## In3Ga2P2Sb3 (C2)
HSE06 results
calculated largest gap near EF: 0.821 eV
calculated E_gap (HOMO-LUMO): 0.821 eV